Formula, Symmetry, Theory, Remark, Formation energy per atom [eV atom⁻¹]
Ti₄RuCo₄Ni, "P4/mmm, no. 123", DFT-LDA, doubtful: it includes the strain energy of another functional's geometry, -0.40